First-principles data

compound & space group & system & theory & remark & result \\
\hline
Ba2 Ge1 P2 & P21/c, monoclinic & substitutional Al on the Ge site, site fraction 1/8 & GW (G0W0 from r2SCAN) & doubtful & theoretical widest DOS gap near the Fermi level EF 0.612 eV; theoretical gap between the highest occupied and lowest unoccupied levels 0.612 eV \\
Hf1 S2 Te2 V1 & - & 2D form & r2SCAN & - & a-axis length 3.606 Å; lattice parameter b 6.303 Å; mean distance to the closest neighbouring atom 2.565 Å; geometric thickness (center to center of the outermost atoms) 3.813 Å; average distance between Te and its 3 nearest neighbours 2.831 Å \\
Al2 Ni1 O4 & I41/amd, tetragonal & substitutional Hg on the Al site, site fraction 1/8 & PBEsol & - & a-axis length 5.791 Å; c lattice constant 8.197 Å; average nearest-neighbor distance at the 6-coordinate dopant site 2.256 Å; relative change in mean atomic volume 4.505 % \\
Al1 Mo1 Ru2 & - & (110)-oriented slab, roughly 8 Å in thickness, outermost Ru sites occupied by Co & HSE06 & doubtful & work function 4.56 eV \\
VIrRh4 & Cmmm & - & r2SCAN & - & density of states N(E) averaged over approximately EF ± 0.4 eV 0.793 states/eV per atom; Voigt–Reuss–Hill shear modulus 167.5 GPa; VRH-averaged elastic modulus E 421.0 GPa; Poisson's ratio (Voigt–Reuss–Hill average) 0.257; longitudinal sound velocity vl (polycrystalline) 6.203 km s⁻¹; isotropic aggregate VS 3.549 km s⁻¹ \\
Nb5 Pd1 Se8 & P1, triclinic & near configuration & HISS & doubtful: it includes the strain energy of another functional's geometry & pair interaction energy (negative = attractive) 0.197 eV \\
Ruddlesden-Popper Sr3Fe2O6(101) & - & 7.5 Å thick film & HSEsol & not the ground state; doubtful: this k-mesh is coarse for a metal & electron affinity (EA) 2.63 eV \\
Cd2 Hg2 Se1 Te3 & Pm, monoclinic & - & PBEsol & - & theoretical gap between the highest occupied and lowest unoccupied levels 0.000 eV \\
Hf3 Mo1 Ru2 & P4/mmm, tetragonal & - & HSE06 & - & density of states N(E) averaged over approximately EF ± 0.2 eV 0.537 states/eV per atom \\
Cu1 Pt1 Zn3(001) & C2/c, monoclinic & 8.7 Å thick film & HSE06 & doubtful: it includes the strain energy of another functional's geometry & specific surface energy 1.05 J m-2 \\
Al1 As1 Ga2 Sb2 & C222, orthorhombic & - & PBEsol & - & formation enthalpy -0.18 eV atom⁻¹ \\
C1 Mo1 Ti1 & I41md, tetragonal & - & r2SCAN & - & a-axis length 4.248 Å; c lattice constant 8.578 Å; D_calc 6.686 g/cm³; mean distance to the closest neighbouring atom 2.039 Å; shortest nearest-neighbor distance 2.031 Å \\
Ge1 O2 Sn1 & P4/nmm, tetragonal & neutral Sn self-interstitial, 32-atom cell, μi = μi(pure element) & LDA & doubtful: it includes the strain energy of another functional's geometry & energy of formation 4.10 eV \\
MnCoGa2 & I4/mmm & neutral Mn vacancy, 32-atom cell & r2SCAN & doubtful: it relaxed to a cell whose proportions differ from the given one's by over 8% & density of states N(E) averaged over approximately EF ± 0.4 eV 0.438 states/eV per atom; electron spin polarization in an energy window around EF -0.68 %; total spin moment per cell 4.013 Bohr magnetons; highest spin magnetic moment among all atomic sites 3.622 Bohr magnetons \\
SnIn2GeP4 & Fmm2 & - & HSE06 & - & density of states N(E) averaged over approximately EF ± 0.4 eV 0.085 states/eV per atom \\
La1 Mg2 Pd1 & Cmcm, orthorhombic & - & PBEsol & - & volume 23.0 Å³ per atom \\